Calculated properties

* Pt-Cu-Ga compound Pt3CuGa (C2/c): r2SCAN meta-GGA plasma energy 5.24 eV, vF,rms 6.02 ×10⁵ m/s, ρ0λ product 11.9 ×10⁻¹⁶ Ω m², minimum plasma energy ħω_p 4.38 eV, largest principal value of ωp 6.05 eV, ρλ along the most favorable axis 9.61 ×10⁻¹⁶ Ω m²
* Rh2IrGa4 (Cmmm): r2SCAN meta-GGA plasma energy 4.97 eV, vF,rms 6.14 ×10⁵ m/s, ρ0λ product 13.1 ×10⁻¹⁶ Ω m², minimum plasma energy ħω_p 3.52 eV, largest principal value of ωp 5.90 eV, ρλ along the most favorable axis 9.02 ×10⁻¹⁶ Ω m²
* MgPd5Sb (P4/mmm): r2SCAN meta-GGA plasma energy 4.76 eV, vF,rms 7.76 ×10⁵ m/s, ρ0λ product 17.6 ×10⁻¹⁶ Ω m², minimum plasma energy ħω_p 4.41 eV, largest principal value of ωp 5.40 eV, ρλ along the most favorable axis 13.6 ×10⁻¹⁶ Ω m²
* Ag-In-Ga compound Ag4InGa2 (P1): r2SCAN meta-GGA plasma energy 4.87 eV, vF,rms 7.99 ×10⁵ m/s, ρ0λ product 17.5 ×10⁻¹⁶ Ω m², minimum plasma energy ħω_p 4.39 eV, largest principal value of ωp 5.24 eV, ρλ along the most favorable axis 15.3 ×10⁻¹⁶ Ω m²
* V-Mo-Cr compound V2Mo3Cr2 (C2/m): r2SCAN meta-GGA plasma energy 4.62 eV, vF,rms 5.58 ×10⁵ m/s, ρ0λ product 13.5 ×10⁻¹⁶ Ω m², minimum plasma energy ħω_p 3.58 eV, largest principal value of ωp 5.50 eV, ρλ along the most favorable axis 9.63 ×10⁻¹⁶ Ω m²
* strontium palladium zinc phosphide (Sr3Pd2Zn2P4) (P-3m1): r2SCAN meta-GGA plasma energy 3.57 eV, vF,rms 6.96 ×10⁵ m/s, ρ0λ product 32.1 ×10⁻¹⁶ Ω m², minimum plasma energy ħω_p 0.18 eV, largest principal value of ωp 4.38 eV, ρλ along the most favorable axis 21.4 ×10⁻¹⁶ Ω m²
* tantalum palladium germanide (TaPdGe) (Pnma): r2SCAN meta-GGA plasma energy 2.97 eV, vF,rms 3.25 ×10⁵ m/s, ρ0λ product 19.2 ×10⁻¹⁶ Ω m², minimum plasma energy ħω_p 2.57 eV, largest principal value of ωp 3.25 eV, ρλ along the most favorable axis 15.5 ×10⁻¹⁶ Ω m²
* V-Mo-Cr compound VMo2Cr (P4/mmm): r2SCAN meta-GGA plasma energy 6.68 eV, vF,rms 7.10 ×10⁵ m/s, ρ0λ product 8.45 ×10⁻¹⁶ Ω m², minimum plasma energy ħω_p 6.64 eV, largest principal value of ωp 6.76 eV, ρλ along the most favorable axis 8.30 ×10⁻¹⁶ Ω m²